RPBE + a Boltzmann size-effect model predicts that L21 Cu₂TiAl (Fuchs–Sondheimer p = 0, no grain-boundary scattering, averaged over orientations) (remark: not checked against measurements; its bulk resistivity comes from a calculation that missed its lab check) has a thin-film resistivity at 295 K (5 nm thick) of 28.5 μΩ cm, a thin-film resistivity at 295 K (10 nm thick) of 22.5 μΩ cm, a thin-film resistivity at 295 K (20 nm thick) of 19.5 μΩ cm and a thin-film resistivity at 295 K (50 nm thick) of 17.9 μΩ cm.
HSE06 gives the nitrogen-on-oxygen substitutional defect in amorphous indium-gallium-zinc oxide (In:Ga:Zn molar ratio of 2:3:1) (averaged over 5 sites with the defect anion coordinated by 2 In and 1 Ga, EF at the CBM, referenced to ½N₂ and ½O₂) (remark: a learned potential made the glass; not checked against measurements, and a related check on crystals missed; a single hole may be bound too weakly) a formation energy (charge 0) of 4.69 eV.
HSE06 gives interstitial Mo in h-BN (space group P63/mmc) (remark: a lower state may be missing; this method missed its lab check on levels) an emission width at 300 K (electron capture at charge +1) of 0.47 eV.
r2SCAN gives the Σ9 (110) twist grain boundary in fcc Ir (remark: not checked against measurements) a work of separation to the crystal's plain, relaxed faces of 4.28 J/m² and a work of cleaving the perfect crystal on the boundary's planes of 6.31 J/m².
optB88-vdW//rev-vdW-DF2 predicts that CH₃C(CH₂)NCCH₂* on Si-terminated NiSi₂(111) (remark: the same calculation in rev-vdW-DF2 missed its lab check) has an adsorption energy (negative if bound) of -2.41 eV and a formation energy (against CH4(g), NH3(g) and H2(g)) of 4.97 eV.
r2SCAN gives a pair made of substitutional carbon on the silicon site and substitutional phosphorus on the silicon site (CSi–PSi) in beta-trisilicon tetranitride (space group No. 176) (charge +1, Cs symmetry, local vibrational mode: the 4th highest of 5, in a phonon gap) a share of the mode's kinetic energy (on an N 1.69 Å from the defect's P, the higher in share of 2 such) of 0.32, a share of the mode's kinetic energy (on an N 1.69 Å from the defect's P, the lower in share of 2 such) of 0.28 and a share of the mode's kinetic energy (on the defect's P) of 0.11.
LAK ΔSCF on r²SCAN geometries predicts that an In atom (with a share of the trapped electrons; neighbours O at 2.17, 2.17, 2.37, 2.47 and 2.56 Å; nearest metal In at 2.79 Å; 3.9 Å from the defect) at an O vacancy holding one H (charge -1; as H on metal; the missing O was bonded to 1 In, 1 Ga and 1 Zn; nearest metals Ga at 1.9 Å, Zn at 1.9 Å, In at 2.2 Å, In at 3.5 Å and Ga at 3.5 Å) in amorphous 2:1:2 indium-gallium-zinc oxide (remark: not checked against measurements; a learned potential made the glass; it may ionize in a larger cell; metals trap two of the electrons, and in HSE06 such forms are almost never as stable as charge +1; without the cell's charged background, about 0.2 eV higher per unit of positive charge) has a core-level In 3d binding-energy shift (relative to its element's mean in the defect-free film) of -0.71 eV.
r2SCAN gives a Zn atom (bonded to 4 O; 3.41 Å from the defect) at interstitial H (charge -1; as a hydroxyl; nearest metals Zn at 2.4 Å, Ga at 2.7 Å, In at 2.8 Å, In at 2.9 Å and Zn at 3.3 Å) in am-InGaZnO₄ (remark: not checked against measurements; a learned potential made the glass; metals trap two of the electrons, and in HSE06 such forms are almost never as stable as charge +1; includes a lasting rearrangement of the glass; without the cell's charged background, about 0.2 eV higher per unit of positive charge; with the core hole its sign may differ) an initial-state Zn 1s binding-energy shift (relative to its element's mean in the defect-free film) of -0.17 eV and an initial-state Zn 1s binding-energy shift (relative to the same atom without the defect) of 0.33 eV.
r²SCAN+rVV10 + spin-orbit coupling predicts that S_Zr in free-standing monolayer 1T-ZrS₂ (remark: one charge is never the lowest in HSE06 (negative U); such values missed their lab check) has a transition level above valence band (+1/0) of -0.61 eV, a transition level below conduction band (+1/0) of 2.10 eV, a transition level relative to the vacuum level (+1/0) of -7.37 eV, a transition level above valence band (0/-1) of 1.53 eV, a transition level below conduction band (0/-1) of -0.04 eV and a transition level relative to the vacuum level (0/-1) of -5.23 eV.
LAK on r²SCAN geometries predicts that an In atom (bonded to 6 O; 3.77 Å from the defect) at an O vacancy (charge 0; the missing O was bonded to 4 In; nearest metals In at 2.0 Å, In at 2.1 Å, In at 2.3 Å, In at 2.4 Å and In at 3.5 Å) in amorphous In-Zn oxide (In:Zn = 5:1) (remark: such values missed their lab check, which had only other elements; a learned potential made the glass; it may ionize in a larger cell) has a quadrupole coupling C_Q of ¹¹⁵In of -109 MHz.
LAK on r²SCAN geometries gives a Zn atom (bonded to 5 O at 2.00 to 2.24 Å) in amorphous In-Zn mixed oxide with a molar In-to-Zn ratio of 1:2 (non-defective cell, melt-quench realization 2) (remark: such values missed their lab check; a learned potential made the glass) a quadrupole coupling C_Q of ⁶⁷Zn of -10.8 MHz.
RPBE//r²SCAN+rVV10 predicts that the reaction SiMe3(NEt2) → C7H18NSi* + H* (by C-H scission; SiMe3(NEt2) = (diethylamino)trimethylsilane) on Mo(110) (clean surface) (1.12 nm² supercell) (remark: not checked against measurements) has a reaction energy (from the separated reactants to the adsorbed products) of 0.69 eV.
rev-vdW-DF2 on r²SCAN+rVV10 geometries predicts that the reaction Ca-O + H2O → Ca-OH + H-O of one molecule with one Ca-O bond in CaMgSi₂O₆ in non-crystalline form (at one 2.45 Å bond picked for a low transition state and for a low product, with the attacked Ca bonded to 5 O, and the leaving O to 1 Si, 1 Mg and 1 Ca at angles of 98° and 137° to the bond) (remark: the same calculation in r2SCAN+rVV10 missed its lab check on reaction energies; a learned potential made the glass; other bonds change too; the search is unsure in glasses with a metal) has a reaction energy (from the free gas and the empty glass, negative if favourable) of -0.92 eV.
PBEsol gives tetragonal (P42/nmc) Hf0.5Zr0.5O2 with Be on 6.25% of the cation sites and compensating vacancies on 3.12% of the O sites (stress-free, one quasi-random Hf15Zr15Be2O62 cell) (remark: not checked against measurements) a mean optical permittivity of 5.18.
r2SCAN gives Co on Be's site in wurtzite BeO (space group P63mc) a unpaired electrons (charge +1) of 4, a unpaired electrons (charge 0) of 3, a unpaired electrons (charge -1) of 2, a unpaired electrons (charge -2) of 1, a unpaired electrons (charge -3) of 0.0 and a local moment on the Co atom (charge +1, in its PAW sphere) of 3.00 μB.
RPBE on r²SCAN geometries predicts that solute Ge atoms in tantalum disilicide (space group No. 180) (rich limits from the elemental reference phases or the onset of spontaneous vacancy formation, neglecting secondary compound phases) (remark: not checked against measurements) has an equilibrium activation energy of diffusion as an interstitial, from its most stable site (Ta-rich) of 5.54 eV and an equilibrium activation energy of diffusion as an interstitial, from its most stable site (Si-rich) of 4.88 eV.
rev-vdW-DF2 gives CH₃CH₂CH₂CH₂ on Al-terminated γ-TiAl(110) a shortest bond from adsorbate C to surface Al of 2.02 Å and a C-C bond length within the adsorbate of 1.53 Å.
a collision-limit estimate on CCSD(T)//PBE0-D3(BJ) with Lindemann falloff gives the gas-phase reaction CH3N(CH3)CHO → CH3N(CH3)CO + H (remark: not checked against measurements) a log10 of an upper bound on the rate constant in s⁻¹ (300 °C, in 100 Pa of N2) of -19.0.
ωB97M-V//PBE0-D3(BJ) gives the gas-phase reaction Ru(EtCp)Me(CO)2 + H2 → Ru(EtCp)H(CO)2 + CH4 (remark: not checked against measurements) a reaction enthalpy at 298 K of -87.1 kJ/mol, a Gibbs energy of reaction at 298 K and 1 bar of -95 kJ/mol, a Gibbs energy of reaction at 500 K and 1 bar of -99 kJ/mol and a Gibbs energy of reaction at 700 K and 1 bar of -101 kJ/mol.
transition-state theory on optB88-vdW//r²SCAN+rVV10 predicts that (cyclopentadienyl)tris(dimethylamido)hafnium adsorbed on a full inhibitor layer of bis(dimethylamino)dimethylsilane (bound by SiMe2(NMe2)2 + H* → SiC4H12N* + C2H7N; 1.7 per nm²) on amorphous HfO₂ with 6.7 OH/nm² (1.19 nm² supercell) (remark: not checked against measurements; one patch of a glass that a learned potential made; with estimated vibrations) has a Arrhenius activation energy of molecular desorption (250 °C) of 0.89 eV, a log10 of the rate constant of molecular desorption in s⁻¹ (150 °C) of 8.4, a log10 of the rate constant of molecular desorption in s⁻¹ (250 °C) of 10.5 and a log10 of the rate constant of molecular desorption in s⁻¹ (350 °C) of 11.9.
r2SCAN predicts that an O atom (bonded to 2 In and 1 Ga; 3.14 Å from the defect) at interstitial H (charge +1; as a hydroxyl; nearest metals In at 2.4 Å, In at 2.8 Å, In at 2.8 Å, In at 2.9 Å and Ga at 3.0 Å) in amorphous 4:1:1 indium-gallium-zinc oxide (remark: not checked against measurements; a learned potential made the glass; without the cell's charged background, about 0.2 eV higher per unit of positive charge; with the core hole its sign may differ) has an initial-state O 1s binding-energy shift (relative to its element's mean in the defect-free film) of -0.03 eV and an initial-state O 1s binding-energy shift (relative to the same atom without the defect) of 0.12 eV.
ωB97M-V//ωB97X-D3(BJ) predicts that gaseous Si(NMe2)2(NEtMe) (name: bis(dimethylamido)(ethylmethylamido)silicon) has a root-mean-square radius of the orbital emptied by vertical ionization of 1.9 Å.
r²SCAN+rVV10 gives a lone Co ad-atom directly on MgO(100), with no layer in between (remark: this method missed its lab check on metal adatoms) an adsorption energy from the free atom (negative if bound) of -1.596 eV.
LDA gives Nd-substituted wurtzite AlN (33.3% cation-site substitution) (no applied stress, one SQS realization with cell contents Al₃₂Nd₁₆N₄₈, uniformly poled (one domain)) (remark: the same calculation in r2SCAN+rVV10 missed its lab check) a piezoelectric constant d33 of 14.4 pm/V, a piezoelectric constant d31 of -7.5 pm/V, a piezoelectric constant d15 of -13.0 pm/V and a piezoelectric constant d33,f of a clamped film (along c) of 7.15 pm/V.